Computed values

Compound, System, Functional, "Average Li–Ge bond length (3 bonds of the defect Li, 64-site supercell, single k-point) [angstrom]"
germanium-I, "In_Ge-Li_i associate, at the measured lattice, charge 0, C3v symmetry", RPBE, 2.577